Calculations on La6CoRh2Pd (space group R3) with DFT (r2SCAN) yield an unscreened plasma energy of the conduction electrons of 2.21 eV, a smallest eigenvalue of the unscreened plasma frequency tensor of 2.14 eV, a lowest plasmon energy of 10.22 eV, a Q_LSP (−ε′/ε″) at 633 nm of 0.01, a solar-weighted absorptance of an optically thick sample of 44 % and a visible light transmittance of a 10 nm film of 25 %.

Calculations on Y6Pd13Al4 (space group Im-3m) with DFT (r2SCAN) yield an unscreened plasma energy of the conduction electrons of 2.92 eV, a lowest plasmon energy of 11.99 eV, a Q_LSP (−ε′/ε″) at 633 nm of 0.31, a solar-weighted absorptance of an optically thick sample of 40 %, a visible light transmittance of a 10 nm film of 34 % and a mean imaginary part of the interband dielectric function from 800 to 2500 nm of 45.

Calculations on La2MgPd (space group P4/mmm) with DFT (r2SCAN) yield an unscreened plasma energy of the conduction electrons of 3.90 eV, a smallest eigenvalue of the unscreened plasma frequency tensor of 3.76 eV, a lowest plasmon energy of 10.41 eV, a Q_LSP (−ε′/ε″) at 633 nm of 0.15, a solar-weighted absorptance of an optically thick sample of 41 % and a visible light transmittance of a 10 nm film of 29 %.

Calculations on ordered RhGe0.25Si0.75 (space group Pm) with DFT (r2SCAN) yield an unscreened plasma energy of the conduction electrons of 2.58 eV, a smallest eigenvalue of the unscreened plasma frequency tensor of 1.29 eV, a lowest plasmon energy of 21.14 eV, a solar-weighted absorptance of an optically thick sample of 55 %, a visible light transmittance of a 10 nm film of 23 % and a width of the hyperbolic region of 0.44 eV.

Calculations on Y6PTe3S2 (space group C2/m) with r2SCAN+rVV10 yield an unscreened plasma energy of the conduction electrons of 3.02 eV, a smallest eigenvalue of the unscreened plasma frequency tensor of 1.84 eV, a lowest plasmon energy of 16.61 eV, a solar-weighted absorptance of an optically thick sample of 53 %, a visible light transmittance of a 10 nm film of 43 % and a width of the hyperbolic region of 0.76 eV.

Calculations on Sr2CaPt9 (space group R-3m) with DFT (r2SCAN) yield an unscreened plasma energy of the conduction electrons of 3.44 eV, a smallest eigenvalue of the unscreened plasma frequency tensor of 2.37 eV, a Q_LSP (−ε′/ε″) at 633 nm of 0.44, a solar-weighted absorptance of an optically thick sample of 36 %, a visible light transmittance of a 10 nm film of 23 % and a width of the hyperbolic region of 0.00 eV.

Calculations on CaRh5As2 (space group Immm) with DFT (r2SCAN) yield an unscreened plasma energy of the conduction electrons of 3.67 eV, a smallest eigenvalue of the unscreened plasma frequency tensor of 3.15 eV, a lowest plasmon energy of 15.19 eV, a Q_LSP (−ε′/ε″) at 633 nm of 0.22, a solar-weighted absorptance of an optically thick sample of 39 % and a visible light transmittance of a 10 nm film of 22 %.

Calculations on SrMgRh (space group P4/nmm) with DFT (r2SCAN) yield an unscreened plasma energy of the conduction electrons of 3.79 eV, a smallest eigenvalue of the unscreened plasma frequency tensor of 2.86 eV, a lowest plasmon energy of 6.44 eV, a Q_LSP (−ε′/ε″) at 633 nm of 0.21, a solar-weighted absorptance of an optically thick sample of 41 % and a visible light transmittance of a 10 nm film of 30 %.

With DFT (r2SCAN), we obtain for La2Ru3Si5 (space group Ibam) an unscreened plasma energy of the conduction electrons of 1.81 eV, a smallest eigenvalue of the unscreened plasma frequency tensor of 1.43 eV, a lowest plasmon energy of 16.22 eV, a solar-weighted absorptance of an optically thick sample of 51 %, a visible light transmittance of a 10 nm film of 28 % and a width of the hyperbolic region of 0.00 eV.

With DFT (r2SCAN), we obtain for Sr2Pd3Ga4Ge (space group P-4m2) an unscreened plasma energy of the conduction electrons of 4.49 eV, a smallest eigenvalue of the unscreened plasma frequency tensor of 2.24 eV, a lowest plasmon energy of 12.55 eV, a Q_LSP (−ε′/ε″) at 633 nm of 0.70, a solar-weighted absorptance of an optically thick sample of 32 % and a visible light transmittance of a 10 nm film of 31 %.

Calculations on TiCrRhZn (space group F-43m) with DFT (r2SCAN) yield an unscreened plasma energy of the conduction electrons of 1.61 eV, a lowest plasmon energy of 14.94 eV, a solar-weighted absorptance of an optically thick sample of 45 %, a visible light transmittance of a 10 nm film of 21 % and a mean imaginary part of the interband dielectric function from 800 to 2500 nm of 28.

With DFT (r2SCAN), we obtain for K3LiZn2F9 (space group P-3m1) an unscreened plasma energy of the conduction electrons of 0.92 eV, a smallest eigenvalue of the unscreened plasma frequency tensor of 0.57 eV, a lowest plasmon energy of 1.56 eV, a width of the transparent region above the plasmon frequency of 8.05 eV, a solar-weighted absorptance of an optically thick sample of 81 % and a visible light transmittance of a 10 nm film of 97 %.

Calculations on Hf2Ga3 (space group P4/m) with DFT (r2SCAN) yield an unscreened plasma energy of the conduction electrons of 3.99 eV, a smallest eigenvalue of the unscreened plasma frequency tensor of 3.41 eV, a lowest plasmon energy of 16.60 eV, a solar-weighted absorptance of an optically thick sample of 43 %, a visible light transmittance of a 10 nm film of 20 % and a width of the hyperbolic region of 0.00 eV.

Calculations on Fe4Rh (space group I4/mmm) with DFT (r2SCAN) yield an unscreened plasma energy of the conduction electrons of 5.64 eV, a smallest eigenvalue of the unscreened plasma frequency tensor of 5.58 eV, a lowest plasmon energy of 8.87 eV, a solar-weighted absorptance of an optically thick sample of 39 %, a visible light transmittance of a 10 nm film of 19 % and a width of the hyperbolic region of 0.00 eV.

Calculations on Ni5Pd4 (space group I4/mmm) with DFT (r2SCAN) yield an unscreened plasma energy of the conduction electrons of 6.30 eV, a Q_LSP (−ε′/ε″) at 633 nm of 0.91, a solar-weighted absorptance of an optically thick sample of 26 %, a visible light transmittance of a 10 nm film of 23 %, a width of the hyperbolic region of 0.00 eV and a mean imaginary part of the interband dielectric function from 800 to 2500 nm of 43.

With DFT (r2SCAN), we obtain for Zn2GaAl6 (space group C2/m) an unscreened plasma energy of the conduction electrons of 9.32 eV, a smallest eigenvalue of the unscreened plasma frequency tensor of 8.84 eV, a lowest plasmon energy of 14.81 eV, a Q_LSP (−ε′/ε″) at 633 nm of 2.5, a solar-weighted absorptance of an optically thick sample of 9 % and a visible light transmittance of a 10 nm film of 9 %.

Calculations on Mo2N (dimolybdenum nitride) (space group Pbcn) with DFT (r2SCAN) yield an unscreened plasma energy of the conduction electrons of 3.53 eV, a smallest eigenvalue of the unscreened plasma frequency tensor of 2.98 eV, a Q_LSP (−ε′/ε″) at 633 nm of 0.04, a solar-weighted absorptance of an optically thick sample of 37 %, a visible light transmittance of a 10 nm film of 18 % and a mean imaginary part of the interband dielectric function from 800 to 2500 nm of 58.

With DFT (r2SCAN), we obtain for MoGe (space group P213) an unscreened plasma energy of the conduction electrons of 3.75 eV, a lowest plasmon energy of 21.53 eV, a solar-weighted absorptance of an optically thick sample of 47 %, a visible light transmittance of a 10 nm film of 22 % and a mean imaginary part of the interband dielectric function from 800 to 2500 nm of 34.

Calculations on RaTeSe2 (space group Pm) with r2SCAN+rVV10 yield an unscreened plasma energy of the conduction electrons of 1.68 eV, a smallest eigenvalue of the unscreened plasma frequency tensor of 0.22 eV, a lowest plasmon energy of 12.23 eV, a solar-weighted absorptance of an optically thick sample of 60 %, a visible light transmittance of a 10 nm film of 61 % and a width of the hyperbolic region of 0.52 eV.

With r2SCAN+rVV10, we obtain for PbTe3 (space group Im-3m) an unscreened plasma energy of the conduction electrons of 7.33 eV, a lowest plasmon energy of 5.68 eV, a solar-weighted absorptance of an optically thick sample of 29 %, a visible light transmittance of a 10 nm film of 11 % and a mean imaginary part of the interband dielectric function from 800 to 2500 nm of 4.8.

With DFT (r2SCAN), we obtain for LaNi2Zn4 (space group P42/mnm) an unscreened plasma energy of the conduction electrons of 4.41 eV, a smallest eigenvalue of the unscreened plasma frequency tensor of 3.89 eV, a lowest plasmon energy of 12.84 eV, a Q_LSP (−ε′/ε″) at 633 nm of 0.20, a solar-weighted absorptance of an optically thick sample of 38 % and a visible light transmittance of a 10 nm film of 22 %.

Calculations on SrCu4Sb2 (space group P42/mnm) with DFT (r2SCAN) yield an unscreened plasma energy of the conduction electrons of 3.55 eV, a smallest eigenvalue of the unscreened plasma frequency tensor of 3.13 eV, a lowest plasmon energy of 13.88 eV, a Q_LSP (−ε′/ε″) at 633 nm of 0.08, a solar-weighted absorptance of an optically thick sample of 47 % and a visible light transmittance of a 10 nm film of 28 %.

Calculations on La3Ge4Si2 (space group C2/m) with DFT (r2SCAN) yield an unscreened plasma energy of the conduction electrons of 4.89 eV, a smallest eigenvalue of the unscreened plasma frequency tensor of 3.37 eV, a lowest plasmon energy of 13.70 eV, a Q_LSP (−ε′/ε″) at 633 nm of 0.62, a solar-weighted absorptance of an optically thick sample of 37 % and a visible light transmittance of a 10 nm film of 28 %.

With DFT (r2SCAN), we obtain for Cu11P3 (space group Amm2) an unscreened plasma energy of the conduction electrons of 3.79 eV, a smallest eigenvalue of the unscreened plasma frequency tensor of 2.32 eV, a lowest plasmon energy of 17.34 eV, a Q_LSP (−ε′/ε″) at 633 nm of 0.07, a solar-weighted absorptance of an optically thick sample of 40 % and a visible light transmittance of a 10 nm film of 21 %.

Calculations on GaGeTe3 (space group Cmc21) with r2SCAN+rVV10 yield an unscreened plasma energy of the conduction electrons of 2.20 eV, a smallest eigenvalue of the unscreened plasma frequency tensor of 1.73 eV, a lowest plasmon energy of 16.51 eV, a solar-weighted absorptance of an optically thick sample of 61 %, a visible light transmittance of a 10 nm film of 39 % and a width of the hyperbolic region of 0.00 eV.

With r2SCAN+rVV10, we obtain for Ti2PS2 (space group R-3m) an unscreened plasma energy of the conduction electrons of 3.31 eV, a smallest eigenvalue of the unscreened plasma frequency tensor of 1.47 eV, a lowest plasmon energy of 7.20 eV, a solar-weighted absorptance of an optically thick sample of 56 %, a visible light transmittance of a 10 nm film of 41 % and a width of the hyperbolic region of 0.13 eV.

Calculations on HfRhPdZn (space group F-43m) with DFT (r2SCAN) yield an unscreened plasma energy of the conduction electrons of 5.43 eV, a lowest plasmon energy of 14.11 eV, a Q_LSP (−ε′/ε″) at 633 nm of 0.20, a solar-weighted absorptance of an optically thick sample of 43 %, a visible light transmittance of a 10 nm film of 44 % and a mean imaginary part of the interband dielectric function from 800 to 2500 nm of 25.

Calculations on Ti2Rh3Ir3 (space group Pmmm) with DFT (r2SCAN) yield an unscreened plasma energy of the conduction electrons of 5.91 eV, a smallest eigenvalue of the unscreened plasma frequency tensor of 5.31 eV, a lowest plasmon energy of 12.01 eV, a solar-weighted absorptance of an optically thick sample of 35 %, a visible light transmittance of a 10 nm film of 8 % and a width of the hyperbolic region of 0.00 eV.

Calculations on Zr2Rh5Sn (space group Pbam) with DFT (r2SCAN) yield an unscreened plasma energy of the conduction electrons of 2.86 eV, a smallest eigenvalue of the unscreened plasma frequency tensor of 2.23 eV, a lowest plasmon energy of 13.20 eV, a solar-weighted absorptance of an optically thick sample of 45 %, a visible light transmittance of a 10 nm film of 14 % and a width of the hyperbolic region of 0.00 eV.

Calculations on MgIn6Ga2 (space group Immm) with DFT (r2SCAN) yield an unscreened plasma energy of the conduction electrons of 7.38 eV, a smallest eigenvalue of the unscreened plasma frequency tensor of 6.61 eV, a lowest plasmon energy of 11.65 eV, a Q_LSP (−ε′/ε″) at 633 nm of 1.9, a solar-weighted absorptance of an optically thick sample of 13 % and a visible light transmittance of a 10 nm film of 14 %.

Calculations on CoNiCu (space group P4/nmm) with DFT (r2SCAN) yield an unscreened plasma energy of the conduction electrons of 6.61 eV, a smallest eigenvalue of the unscreened plasma frequency tensor of 6.36 eV, a lowest plasmon energy of 11.31 eV, a Q_LSP (−ε′/ε″) at 633 nm of 0.58, a solar-weighted absorptance of an optically thick sample of 28 % and a visible light transmittance of a 10 nm film of 22 %.

Calculations on ordered Y2PSe0.75S0.25 (space group R-3m) with DFT (r2SCAN) yield an unscreened plasma energy of the conduction electrons of 4.45 eV, a smallest eigenvalue of the unscreened plasma frequency tensor of 3.77 eV, a lowest plasmon energy of 1.82 eV, a width of the transparent region above the plasmon frequency of 0.44 eV, a solar-weighted absorptance of an optically thick sample of 54 % and a visible light transmittance of a 10 nm film of 80 %.